DFT results

orthorhombic nickel monosilicide (#62) (MnP-type cell with c > a > b, compressive load parallel to [100], lateral and shear stresses relaxed) was studied in RPBE (remark: not checked against measurements; not well converged with the k-mesh, so an early peak may not be real), where its ideal compressive strength (first peak of the true stress) equals 38.6 GPa and its engineering compressive strain at the peak stress equals 16.5 %.